DFT results

DFT-r2SCAN gives Cs2NaTaTeSe3 (space group Cm) a mean electron mass of 0.89 electron masses.
vdW-DF3-opt1 predicts that cubic rubidium cesium arsenide (RbCs2As) (space group Fm-3m, No. 225) has a mean electron mass of 0.16 electron masses.
DFT-r2SCAN predicts that rhombohedral ordered In0.8Ga0.2P0.6As0.4 (space group R3m, No. 160) has a mean electron mass of 0.05 electron masses.
DFT-r2SCAN gives monoclinic silver magnesium bismuth oxide (Ag3Mg2BiO6) (space group C2/m, No. 12) a mean electron mass of 0.46 electron masses.
AM05 predicts that trigonal AcHgO6I (space group P312, No. 149) has a mean electron mass of 0.43 electron masses.
DFT-PBEsol gives monoclinic Ba2Sb2O5 (space group P2_1/c, No. 14) a mean electron mass of 0.53 electron masses.
HLE17 gives monoclinic CdGe2O2Br2 (space group C2/m, No. 12) a mean electron mass of 0.60 electron masses.
MVS predicts that orthorhombic CdGePSb (space group I2_12_12_1, No. 24) has a mean electron mass of 0.12 electron masses.
MGGAC predicts that cubic intermetallic ZrOsIrAl (space group F-43m, No. 216) (remark: doubtful) has a mean electron mass of 0.46 electron masses.
N12 gives MgHgS2 (space group R-3m) a mean electron mass of 0.29 electron masses.
r2SCAN+D3(BJ)-ATM gives monoclinic LaScGeO5 (space group C2/c, No. 15) a mean electron mass of 0.55 electron masses.
DFT-PBEsol gives rhombohedral ordered Cd0.5Mg0.5Se0.25Te0.75 (space group R3m, No. 160) a mean electron mass of 0.12 electron masses.
DFT (LDA) predicts that tetragonal Al2BP3 (space group I-4m2, No. 119) has a mean electron mass of 0.32 electron masses.
DFT (LDA) gives monoclinic CdSbO2F (space group P2_1/m, No. 11) a mean electron mass of 0.98 electron masses.
DFT-r2SCAN predicts that tetragonal zinc tin selenide (Zn3SnSe4) (space group I-42m, No. 121) has a mean electron mass of 0.35 electron masses.
r2SCAN+D3(BJ) predicts that rhombohedral Hf3Se5Te (space group R3, No. 146) has a mean electron mass of 0.47 electron masses.
DFT-PBEsol predicts that tetragonal strontium lead selenide (Sr3PbSe4) (space group P4/mmm, No. 123) has a mean electron mass of 0.17 electron masses.
DFT-PBEsol predicts that trigonal sodium thallium sulfide (NaTlS) (space group P3m1, No. 156) has a mean electron mass of 0.22 electron masses.
DFT-r2SCAN gives monoclinic InGa3BAs5 (space group Cm, No. 8) a mean electron mass of 0.08 electron masses.
DFT-PBEsol gives Cs3RbPd2H8 (space group P-4) a mean electron mass of 1.18 electron masses.
DFT-r2SCAN gives tetragonal barium sodium nitride (BaNaN) (space group I4mm, No. 107) (remark: doubtful) a mean electron mass of 0.21 electron masses.
DFT-PBEsol gives trigonal cesium potassium iodide (Cs2KI3) (space group P-3m1, No. 164) a mean electron mass of 0.33 electron masses.
r2SCAN+D3(BJ)-ATM predicts that TlGaCl2F4 (space group C2/m) has a mean electron mass of 0.65 electron masses.
DFT-r2SCAN gives orthorhombic yttrium scandium gallium nitride (Y2Sc2GaN5) (space group Immm, No. 71) a mean electron mass of 0.34 electron masses.
DFT-PBEsol gives trigonal YAgSeS (space group P3m1, No. 156) (superlattice period 1 + 1) (remark: doubtful) a mean electron mass of 0.25 electron masses.
DFT-PBEsol gives trigonal ordered Na0.5Li0.5TaS2 (space group P-3m1, No. 164) a mean electron mass of 0.50 electron masses.
DFT-PBEsol gives trigonal rubidium lithium zinc telluride (RbLiZnTe2) (space group P3m1, No. 156) a mean electron mass of 0.13 electron masses.
DFT-r2SCAN predicts that rhombohedral ordered Mg0.5Zn0.5Se0.5Te0.5 (space group R3m, No. 160) has a mean electron mass of 0.16 electron masses.
BEEF-vdW gives trigonal Sr2SeH2 (space group P-3m1, No. 164) a mean electron mass of 0.60 electron masses.
DFT-r2SCAN predicts that trigonal Mg3Cd3SeTe5 (space group P3m1, No. 156) has a mean electron mass of 0.16 electron masses.
DFT-r2SCAN gives KBiW2O8 (space group I-4) a mean electron mass of 0.98 electron masses.
DFT-PBEsol predicts that K2LiSb (space group R3m) has a mean electron mass of 0.15 electron masses.